DFT results

When a surface O atom (bonded to Ga, and to Hf of the adsorbate; 0.4 Å below the adsorbate-free surface's top heavy atom) beside the adsorbed product of the step O-H* + HfCl4 → O-HfCl3* + HCl on amorphous InGaZnO<sub>4</sub> bearing 6.9 OH groups per square nanometer (coverage 0.86 per nm²) is calculated with HSE06 ΔSCF on r2SCAN+rVV10 geometries (remark: its lab check passed, but had no case like this; one small patch, and a learned potential made the glass; the surface is metastable, as it has a lower form; the product may have lower forms), the O 1s BE (vs. E<sub>vac</sub> of the adsorbate-free surface, one-point calibration to experiment) is 535.66 eV and the O 1s chemical shift referenced to the substrate's own O 1s line is 1.13 eV.

We ran rev-vdW-DF2 on r2SCAN+rVV10 geometries on single tantalum adatom on suspended monolayer WS<sub>2</sub> (1H polytype) without defects (remark: not checked against measurements; a trap on the path costs more to leave; assumes that the spin changes freely) and found that its through-sheet diffusion barrier from where the atom lands is 1.89 eV.